First-principles data

In2GaAlAs4 (I-42m), Pb substituting for Ga, 1 in 5
functional: DFT-r2SCAN
remark: doubtful
net μ_spin per cell: 0.250 Bohr magnetons
maximum spin magnetic moment on a single atom: 0.027 Bohr magnetons

β-Y2NCl3 (C2/m)
functional: DFT-PBEsol
ΔHf: -2.2 eV/atom

monoclinic Ti2Pd3 (C2/m)
functional: r2SCAN+D3(BJ)-ATM
density of states within about 0.4 eV of the Fermi energy: 0.789 states/eV per atom

triclinic H2InAsO5 (P-1)
functional: DFT-HSE06
a-axis length: 5.597 Å
lattice parameter b: 5.697 Å
cell length c: 6.780 Å

Cs4RhO4 (I4/m), (100) surface, 8.6 Å film
functional: DFT-HSE06
remark: not the ground state
⟨dNN⟩: 2.318 Å
vertical distance between the film's topmost and bottommost nuclei: 8.099 Å
separation of the closest pair of atoms: 1.875 Å

monoclinic Mn2GeBr6 (C2/m), 2D sheet, 2 layers
functional: HISS
CBM effective mass: 0.45 m0

2H delafossite YCuO2, point defect As(O), 1 in 16
functional: r2SCAN+rVV10
remark: doubtful: it includes the strain energy of another functional's geometry
ΔE_sub: 5.7 eV

(001) monoclinic Sc2CoSiGe surface (C2/m), 8.3 Å film
functional: DFT-PBEsol
surface energy: 1.4 J m⁻²